Simulation summary

formula, symmetry, method, magnetic moment [Bohr magnetons per atom]
MnFePd3Pt3, Amm2, optB88-vdW, 1.07